Calculated properties

Formula, Functional, Remark, W_sep [J m-2]
Σ97 (5 5 12)[1-10] symmetric tilt grain boundary in bcc Mo, r2SCAN, not checked against measurements, 4.81